Computed values

Task: estimate the r2SCAN+rVV10 result for the band of the Hf-O stretch of OH bonded to Hf (the lower in wavenumber of 2 such; one mode per cell) at the reacting site before the step O-H* + O-Hf(OH)3* → (O)2Hf(OH)2* + H2O (earlier: HfCl4 binds at O-H and loses Cl as HCl, then H2O replaces the grafted group's Cl with OH, releasing HCl (three times)) on amorphous SiO$_2$ slab bearing 4.1 OH per square nanometer of surface (1.5 nm² surface cell) (remark: such values missed their lab check in r2SCAN+rVV10; one small patch, and a learned potential made the glass).
Answer: harmonic frequency ω 574 cm^-1 and vibrational wavenumber in the harmonic approximation with hydrogen exchanged for deuterium 550 cm^-1